First-principles data

a free-standing (111) film of 8 cation layers cut from polar orthorhombic (Pca21) Hf0.5Zr0.5O2, polar axis c, Hf and Zr in alternate planes, with 4 H2O taken up on each face and 1 × (H⁺ taken off on the positive face and H⁺ added on the negative face) per 45 Å² cell; r²SCAN+rVV10 (remark: not checked against measurements); average bond distance in metal layer 1 counting from the positively polarised surface: 2.161 angstrom; average bond distance in metal layer 2 counting from the positively polarised surface: 2.142 angstrom; average bond distance in metal layer 3 counting from the positively polarised surface: 2.140 angstrom; average bond distance in metal layer 4 counting from the positively polarised surface: 2.140 angstrom; average bond distance in metal layer 5 counting from the positively polarised surface: 2.140 angstrom; average bond distance in metal layer 6 counting from the positively polarised surface: 2.140 angstrom
cubic HfO₂ (111) slab model (space group P4̄3m, 5 cation layers, no substrate), with 1 HF taken up on each face per 44 Å² cell; r²SCAN+rVV10 (remark: not checked against measurements; the film left that phase as it relaxed, and what it became depends on the search); mean nearest-neighbor cation–anion distance in cation layer 1 from the surface (two-face average): 2.115 angstrom; mean nearest-neighbor cation–anion distance in cation layer 2 from the surface (two-face average): 2.145 angstrom; mean nearest-neighbor cation–anion distance in cation layer 3 from the surface (two-face average): 2.147 angstrom
(001) slab in vacuum with 5 cation layers cleaved from bulk α-PbO₂-type SnO₂ (space group Pbcn), indexed on a 4.7 × 5.7 × 5.2 Å cell, bare; r²SCAN+rVV10 (remark: not checked against measurements); mean nearest-neighbor cation–anion distance in cation layer 1 from the surface (two-face average): 2.042 angstrom; mean nearest-neighbor cation–anion distance in cation layer 2 from the surface (two-face average): 2.063 angstrom; mean nearest-neighbor cation–anion distance in cation layer 3 from the surface (two-face average): 2.061 angstrom
polar o-phase (Pca21) ZrO₂ (100) film with 6 layers of metal ions and vacuum on both sides, polar axis c, 1×2 cell, bare; r²SCAN+rVV10 (remark: not checked against measurements); mean nearest-neighbor cation–anion distance in cation layer 1 from the surface (two-face average): 2.056 angstrom; mean nearest-neighbor cation–anion distance in cation layer 2 from the surface (two-face average): 2.119 angstrom; mean nearest-neighbor cation–anion distance in cation layer 3 from the surface (two-face average): 2.133 angstrom
free-standing (110) film of 3 cation layers cut from zinc blende (F-43m) ZnO, indexed on a 4.5 × 4.5 × 4.5 Å cell, bare; r²SCAN+rVV10 (remark: not checked against measurements); mean nearest-neighbor cation–anion distance in cation layer 1 from the surface (two-face average): 1.880 angstrom; mean nearest-neighbor cation–anion distance in cation layer 2 from the surface (two-face average): 1.971 angstrom
6-cation-layer free-standing (100) slab of C2/m θ-Al₂O₃, indexed on a 11.8 × 2.9 × 5.6 Å cell, 2×1 cell, with 1 H2O taken up on each face per 33 Å² cell; r²SCAN+rVV10 (remark: not checked against measurements); mean nearest-neighbor cation–anion distance in cation layer 1 from the surface (two-face average): 1.851 angstrom; mean nearest-neighbor cation–anion distance in cation layer 2 from the surface (two-face average): 1.849 angstrom; mean nearest-neighbor cation–anion distance in cation layer 3 from the surface (two-face average): 1.851 angstrom
unsupported MgO(100) film (NaCl structure, Fm-3m, 6 cation layers), bare; r²SCAN+rVV10 (remark: not checked against measurements); mean nearest-neighbor cation–anion distance in cation layer 1 from the surface (two-face average): 2.090 angstrom; mean nearest-neighbor cation–anion distance in cation layer 2 from the surface (two-face average): 2.097 angstrom; mean nearest-neighbor cation–anion distance in cation layer 3 from the surface (two-face average): 2.093 angstrom
substrate-free film of 7 cation layers cut parallel to (0001) from a wurtzite-type AlN crystal (P63mc), 2×2 cell, with 3 × (OH⁻ added on the positive face and H⁺ added on the negative face) per 33 Å² cell; r²SCAN+rVV10 (remark: not checked against measurements); average bond distance in metal layer 1 counting from the positively polarised surface: 1.937 angstrom; average bond distance in metal layer 2 counting from the positively polarised surface: 1.878 angstrom; average bond distance in metal layer 3 counting from the positively polarised surface: 1.891 angstrom; average bond distance in metal layer 4 counting from the positively polarised surface: 1.890 angstrom; average bond distance in metal layer 5 counting from the positively polarised surface: 1.890 angstrom; average bond distance in metal layer 6 counting from the positively polarised surface: 1.891 angstrom
4-cation-layer rutile (P42/mnm) TiO₂(110) slab in vacuum, 2×1 cell, with 4 H2O taken up on each face per 38 Å² cell; r²SCAN+rVV10 (remark: not checked against measurements); mean nearest-neighbor cation–anion distance in cation layer 1 from the surface (two-face average): 1.949 angstrom; mean nearest-neighbor cation–anion distance in cation layer 2 from the surface (two-face average): 1.952 angstrom
a free-standing (0001) film of 6 cation layers cut from hexagonal (P-3m1) La2O3, indexed on a 3.9 × 3.9 × 6.1 Å cell, bare; r²SCAN+rVV10 (remark: not checked against measurements); mean nearest-neighbor cation–anion distance in cation layer 1 from the surface (two-face average): 2.438 angstrom; mean nearest-neighbor cation–anion distance in cation layer 2 from the surface (two-face average): 2.451 angstrom; mean nearest-neighbor cation–anion distance in cation layer 3 from the surface (two-face average): 2.450 angstrom